| Crystal | Space group | Case | Theory | Remark | Electron effective mass [mₑ] |
|---|---|---|---|---|---|
| In2PI | P-6m2 | - | PBEsol | - | 0.53 |
| ordered Ge₀.₂₅Si₀.₇₅O₂ | #5 | -0.5% uniaxial strain along [010] | PBEsol | - | 0.59 |
| Ge2SnTiO6 | P4/mmm | - | revTPSS | - | 0.27 |
| Au6CdZrSe6 | R3 | - | PBEsol | - | 0.20 |
| Sr₂RbAsI₂ | #187 | - | PBEsol | - | 0.22 |
| ordered W₀.₇₅Mo₀.₂₅O₃ | #25 | - | PBE | doubtful: the gap is so narrow that the bands may be inverted | 0.23 |
| Zn3In2Si3N8 | Pm | - | PBEsol | - | 0.22 |
| Zn₃Mg₃S₅Se | #156 | - | r2SCAN | - | 0.22 |
| BiNaO₂ | #15 | -1.5% uniaxial strain along [001] | PBE+D4 | - | 0.36 |
| Al₅InP₆ | #157 | - | PBE | doubtful | 0.34 |
| ordered Ge₀.₅Si₀.₅O₂ | #4 | -1.5% biaxial strain in the (001) plane | PBE | - | 0.58 |
| K₂SeBr₆ | #225 | +2% uniaxial strain along [111] | PBE+D3 | doubtful | 0.36 |
| Cs2TiCl6 | Fm-3m | at 6 GPa | TASK | - | 2.32 |
| Ga₅InN₆ | #8 | +3% uniaxial strain along [100] | GLLB-SC | - | 0.16 |
| In2B3N3P2 | Cm | at 5 GPa | r2SCAN | - | 0.51 |
| chalcopyrite BeSiN₂ | #122 | -0.8% uniaxial strain along [001] | mBJ | - | 0.39 |